Calculated properties

Task: estimate the DFT-r2SCAN result for the magnesium copper antimonide Mg14CuSb (space group P-6m2).
Answer: average partial charge on copper by Bader partitioning -2.88 e and average partial charge on antimony by Bader partitioning -2.71 e

Q: What does DFT-r2SCAN give for the Ni-Au-Zn compound NiAu2Zn4 (space group I4/mmm)?
A: The average partial charge on nickel by Bader partitioning is -0.38 e, the average partial charge on gold by Bader partitioning is -0.60 e and the average partial charge on zinc by Bader partitioning is 0.40 e.